## bismuth magnesium oxide Bi₂MgO₅ [Pbca], point defect F_{O}, Wyckoff position 8c at (0.32, 0.17, 0.27)
r2SCAN with HSE06 band edges results
transition level above valence band (+1/0): 1.65 eV
transition level below conduction band (+1/0): 0.02 eV